DFT results

[PBE0] KSePS (Cc): highest Gamma-point phonon wavenumber of the calculated cell = 564.0 cm-1
[PET-OMat-S (machine-learned potential)] Mn2C (I4/mcm): highest Gamma-point phonon wavenumber of the calculated cell = 505.6 cm-1